Computed values

optB88-vdW//rev-vdW-DF2 predicts that CH2 on the methylcyclopentadienyl-modified Ir(111) slab (initial MeCp surface density 1.9 per nm²) (lateral cell area: 1.61 nm²) (remark: the same calculation in rev-vdW-DF2 missed its lab check on clean surfaces; an adsorbed state may be short-lived) has a formation energy with CH4(g) and H2(g) as reference states of 0.77 eV. optB88-vdW//rev-vdW-DF2 predicts that RhCl2 adsorbed on the mixed aluminum/rhodium-terminated (110) face of RhAl already covered with 6.9 Al(CH3) species per square nanometer (1.01 nm² cell) (remark: the same calculation in rev-vdW-DF2 missed its lab check on clean surfaces; an adsorbed state may be short-lived; only a state on top of the layer, and a chemisorbed one may have been missed) has a formation energy E_f with respect to solid rhodium and gaseous HCl and H2 of 1.93 eV. HSE06 gives a Ga vacancy near the interface of SiO2 on polar GaN (Ga-polar (0001) GaN/SiO2 interface 1, 3.3 Å deep in GaN, 4 N neighbours, E_F = E_VBM(GaN), referenced to α-Ga) (remark: one site in one model; the defect moves or rebonds away from this site; not converged with the cell's size; a hybrid's energy for a metal is a doubtful reference; not checked against measurements) a defect formation energy in charge state +4 of 5.20 eV. HSE06 gives O_i in a-In-Zn-O (In:Zn = 2:1) (site whose relaxed geometry at charge 0 is a peroxide anion, neighbors In at 2.11 and 2.23 Å for one O, Zn at 1.97 Å and In at 2.20 Å for its partner, E_F at the bottom of the conduction band, ½O2 as reference) (remark: a learned potential made the glass; not checked against measurements, and a related check on crystals missed; one site in one model; includes a lasting rearrangement of the glass) a formation energy in charge state -2 of -0.77 eV. HSE06 predicts that Ga on As's site near the interface of HfO2 on GaAs(110) (1.1 Å into the GaAs from interface 1, the upper (110) face of GaAs against HfO2, at a site bonded to 3 Ga + 1 Hf, Fermi level at the VBM of GaAs, against α-Ga and grey As) (remark: one site in one model; a hybrid's energy for a metal is a doubtful reference; not checked against measurements) has a defect formation energy in charge state +2 of 2.15 eV, a defect formation energy in charge state +1 of 1.86 eV and a defect formation energy in charge state 0 of 1.66 eV. HSE06 gives interstitial-type H defect near the interface of an orthorhombic Hf0.5Zr0.5O2(100) layer on non-crystalline Al2O3 (1.4 Å into the orthorhombic Hf0.5Zr0.5O2 from interface 1, bonded to 1 O + 1 Zr at charge +1, bonded to 2 Hf + 1 Zr at charge -2, Fermi level at the VBM of orthorhombic Hf0.5Zr0.5O2, against H2 molecules) (remark: one site in one model; not checked against measurements) a defect formation energy in charge state +1 of -2.98 eV, a defect formation energy in charge state -1 of 5.10 eV and a defect formation energy in charge state -2 of 11.00 eV. HSE06 predicts that interstitial hydrogen near the interface of SiO2 with Si0.75Ge0.25(110) pseudomorphically strained to Si (4.3 Å into the amorphous SiO2 from interface 1, bonded to 1 Si at charge +1, bonded to 1 Si at charge -1, Fermi level at the VBM of Si0.75Ge0.25, against H2 molecules) (remark: one site in one model; its rebonding leaves an atom further out short of a bond; not checked against measurements) has a defect formation energy in charge state +1 of 0.78 eV and a defect formation energy in charge state -1 of 1.63 eV. HISS predicts that F_i in a-Ga-Zn-O (Ga:Zn = 1:2) (at a site where it rests at charge -1 as a fluoride ion, with F bonded to Zn at 2.05 Å, Zn at 2.05 Å, Zn at 2.09 Å, Zn at 2.44 Å, Fermi level at the conduction band minimum, against ½F2) (remark: a learned potential made the glass; not checked against measurements; one site in one model) has a formation energy in charge state -1 of -4.25 eV. rev-vdW-DF2 gives C2H5 adsorbed on the Rh(111) surface with 1.9 preadsorbed acetylacetonate ligands per nm² (1.57 nm² cell, acac: acetylacetonate) (remark: this method missed its lab check on clean surfaces) a formation energy with CH4(g) and H2(g) as reference states of 0.90 eV. optB88-vdW//rev-vdW-DF2 predicts that atomic O adsorbed on Si-terminated TaSi2(10-12) precovered with 11.8 O per nm² (1.53 nm² cell) (remark: the same calculation in rev-vdW-DF2 missed its lab check on clean surfaces; the surface itself rearranges; the layer rearranges into a lower form than its reference; the layer has a lower arrangement that the search missed) has a formation energy with H2O(g) and H2(g) as reference states of -1.75 eV and a ΔΔE_ads vs. clean surface (positive = weaker binding) of -0.10 eV. r²SCAN predicts that indium substituting for hafnium near the interface of amorphous HfO2 on amorphous In2O3 (interface 1, 1.3 Å into amorphous HfO2, O coordination 6, Fermi energy at the top of the a-In2O3 valence band, referenced to tetragonal In and hcp Hf) (remark: one site in one model; not converged with the cell's size; not checked against measurements) has a defect formation energy in charge state +1 of 6.62 eV, a defect formation energy in charge state 0 of 7.62 eV and a defect formation energy in charge state -1 of 8.03 eV. RPBE//rev-vdW-DF2 predicts that AlH2(N(CH3)3)* on Al-terminated NiAl(100) (remark: the same calculation in rev-vdW-DF2 missed its lab check) has a formation energy relative to Al(s), CH4(g), NH3(g) and H2(g) of 1.87 eV. HSE06 (relaxed in HSE06) gives O-site F in amorphous In-Ga mixed oxide ([In]:[Ga] = 1:1) (O site, d(O–Ga) = 1.88, 1.90 Å and d(O–In) = 2.18 Å in the pristine structure, E_F = E_CBM, chemical potentials from ½F2 and ½O2) (remark: a learned potential made the glass; not checked against measurements; one site in one model; a lower form exists; may include the glass's own relaxation; it settled at another place or with other bonds) a formation energy in charge state +1 of -0.83 eV. HISS gives As on Si's site near the interface of Si4O5N2 on Si(001) (1.6 Å into the amorphous Si4O5N2 from interface 2, at a site bonded to 1 N + 3 O, Fermi level at the VBM of Si, against grey As and Si) (remark: one site in one model; includes a wider rearrangement of the stack; not checked against measurements) a defect formation energy in charge state 0 of 5.02 eV and a defect formation energy in charge state -1 of 6.49 eV. HSE06 gives V_As near the interface of coherently strained Al0.25Ga0.75As on GaAs(001) (9.2 Å into the GaAs from interface 1, at a site bonded to 4 Ga, Fermi level at the VBM of GaAs, against grey As) (remark: one site in one model; not checked against measurements) a defect formation energy in charge state +3 of 3.14 eV, a defect formation energy in charge state +2 of 3.23 eV, a defect formation energy in charge state +1 of 3.01 eV, a defect formation energy in charge state 0 of 3.76 eV and a defect formation energy in charge state -1 of 4.36 eV. r2SCAN+rVV10//rev-vdW-DF2 predicts that CH2OH on N(CH3)2-precovered Mo(321) (3.6 N(CH3)2/nm²) (lateral cell area: 1.11 nm²) (remark: the same calculation in rev-vdW-DF2 missed its lab check on clean surfaces) has a formation energy (gas-phase references: CH4, H2O, H2) of 1.37 eV and a ΔΔE_ads vs. clean surface (positive = weaker binding) of 1.13 eV. RPBE//rev-vdW-DF2 gives Ni(CH2CHCH2)Cp adsorbed on Si-terminated NiSi2(111) precovered with 2.6 N(CH3)2 per nm² (lateral cell area: 1.15 nm²) (remark: the same calculation in rev-vdW-DF2 missed its lab check on clean surfaces) a formation energy against Ni(CH2CHCH2)Cp(g) of 0.79 eV and a ΔΔE_ads vs. clean surface (positive = weaker binding) of 1.24 eV. HSE06 predicts that interstitial F near the interface of HfO2/SiO2 on Si(001) (model 2) (0.2 Å into the amorphous SiO2 from interface 3, the second interface of SiO2 with HfO2, bonded to 1 Hf at charge -1, Fermi level at the VBM of Si, against F2 molecules) (remark: one site in one model; not checked against measurements) has a defect formation energy in charge state -1 of -2.76 eV. HISS gives V_N defect in the interface region of a-Al2O3 on a-Si3N4 (a-Si3N4, 3.1 Å from interface 2, 3-Si-bonded site, E_F at a-Si3N4 VBM, chemical potential from the N2 molecule) (remark: one site in one model; not converged with the cell's size; not checked against measurements) a defect formation energy in charge state +1 of 0.85 eV. HISS predicts that an O vacancy in amorphous In-W oxide (In:W = 5:1) (mean over sites, Fermi level at the conduction band minimum, against ½O2) (remark: a learned potential made the glass; not checked against measurements; single trapped electrons weren't searched, and may be lower in hybrids; at some sites another trap is over 1 eV lower) has a formation energy in charge state 0 of 3.97 eV. HSE06 gives V_In near the interface of Al2O3 with cation-terminated In0.5Ga0.5As(001) (9.3 Å into the In0.5Ga0.5As from interface 2, the lower cation-terminated (001) face of In0.5Ga0.5As against Al2O3, at a site bonded to 4 As, Fermi level at the VBM of In0.5Ga0.5As, against tetragonal In) (remark: one site in one model; a hybrid's energy for a metal is a doubtful reference; not checked against measurements) a defect formation energy in charge state -1 of 3.89 eV, a defect formation energy in charge state -2 of 4.24 eV and a defect formation energy in charge state -3 of 4.88 eV. r2SCAN+rVV10//rev-vdW-DF2 predicts that cyclo-C(CH2CH3)(SiH)CHCHCHCH adsorbed on the Co/Si-terminated CoSi2(110) surface (remark: the same calculation in rev-vdW-DF2 missed its lab check) has a formation energy (gas-phase references: CH4, SiH4, H2) of 6.39 eV. r2SCAN+rVV10//rev-vdW-DF2 predicts that SiH3SiH2_ad on the NiSi(111) facet terminated by both Ni and Si and already bearing CH2CHCH2 at a surface density of 1.7 nm⁻² (lateral cell area: 1.16 nm²) (remark: the same calculation in rev-vdW-DF2 missed its lab check on clean surfaces) has a formation energy with SiH4(g) and H2(g) as reference states of -1.12 eV and a ΔΔE_ads vs. clean surface (positive = weaker binding) of -0.05 eV. HISS predicts that gallium substituting for hafnium near the interface of amorphous HfO2 on amorphous InGa3Zn2O8 (1.9 Å into the amorphous HfO2 from interface 1, at a site bonded to 6 O, Fermi level at the VBM of amorphous InGa3Zn2O8, against α-Ga and hcp Hf) (remark: one site in one model; a hybrid's energy for a metal is a doubtful reference; not checked against measurements) has a defect formation energy in charge state 0 of 7.42 eV and a defect formation energy in charge state -1 of 9.26 eV. r2SCAN+rVV10//rev-vdW-DF2 gives SiH3 adsorbed on the I-precovered (5.6 nm⁻²), Si-terminated (112) surface of tetragonal MoSi2 (lateral cell area: 1.24 nm²) (remark: the same calculation in rev-vdW-DF2 missed its lab check on clean surfaces; the surface itself rearranges; the search may have missed a lower arrangement of the layer) a formation energy with SiH4(g) and H2(g) as reference states of -0.14 eV and a ΔΔE_ads vs. clean surface (positive = weaker binding) of 0.71 eV. rev-vdW-DF2 predicts that Ni(NO) adsorbed on the Al-terminated Ni2Al3(10-11) surface (remark: this method missed its lab check; a ligand is bound by another atom than usual; some starts fell apart, so it may be short-lived) has a formation energy relative to Ni(s), NH3(g), H2O(g) and H2(g) of 1.04 eV. optB88-vdW//rev-vdW-DF2 gives N* on Pt(111) (remark: the same calculation in rev-vdW-DF2 missed its lab check) a formation energy with NH3(g) and H2(g) as reference states of 1.03 eV. HISS predicts that O_i point defect near the interface of a-Al2O3 on a-InGa3Zn2O8 (0.8 Å into the amorphous InGa3Zn2O8 from interface 1, bonded to 1 O + 1 Zn at charge +1, bonded to 1 Al + 1 Ga + 1 Zn at charge -2, Fermi level at the VBM of amorphous InGa3Zn2O8, against O2 molecules) (remark: one site in one model; includes a wider rearrangement of the stack; the defect moves or rebonds away from this site; not converged with the cell's size; its depth differs with its charge; not checked against measurements) has a defect formation energy in charge state -2 of 6.25 eV. RPBE//rev-vdW-DF2 predicts that adsorbed CH3CH2C on the Al/Cu-terminated (001) facet of the η2 phase of CuAl (lattice parameters a > c > b) (remark: the same calculation in rev-vdW-DF2 missed its lab check) has a formation energy with CH4(g) and H2(g) as reference states of 3.49 eV. HSE06 gives an O vacancy near the interface of SiO2 on Si0.5Ge0.5(001) strained to Si (4.2 Å into the amorphous SiO2 from interface 1, at a site bonded to 2 Si, Fermi level at the VBM of Si0.5Ge0.5, against O2 molecules) (remark: one site in one model; not checked against measurements) a defect formation energy in charge state 0 of 5.36 eV. HSE06 gives O_i point defect near the interface of a-HfO2 on a-Al2O3 (d = 1.5 Å into a-Al2O3 from interface 1, configuration 2 O at q = +2 and 2 Al + 1 Hf at q = -2, E_F − E_V(a-HfO2) = 0, O2-molecule chemical potential) (remark: one site in one model; not converged with the cell's size; not checked against measurements) a defect formation energy in charge state -1 of 3.08 eV and a defect formation energy in charge state -2 of 4.34 eV. RPBE//rev-vdW-DF2 predicts that c-C(CH3)CH2CH2CH2CH2 adsorbed on HfSi(210) with Si termination (cell axes b < c < a) (remark: the same calculation in rev-vdW-DF2 missed its lab check) has a formation energy with CH4(g) and H2(g) as reference states of 6.14 eV.